Q: What does DFT-r2SCAN give for Cu₆SbAsSe₈ in Amm2, orthorhombic (+1.5% biaxial strain in the (001) plane)?
A: The theoretical band gap is 0.0 eV.

Task: estimate the DFT-r2SCAN result for TiNb3CN3 in P4/mmm (+2% biaxial strain in the (001) plane).
Answer: mean in-plane normal stress in the tension-positive convention 11.51 GPa

Q: What does DFT-PBE give for infinite-layer CaFeO₂ in P4/mmm, tetragonal?
A: The E_f is -2.0 eV atom⁻¹.

Task: estimate the DFT (LDA) result for ordered Ge₁.₅Si₁.₅N₄ in C2, monoclinic (-2.4% uniaxial strain along [001]).
Answer: energy difference ΔE with respect to the unstrained lattice 3.759 meV atom⁻¹ and uniaxial stress σ (positive in tension) -4.787 GPa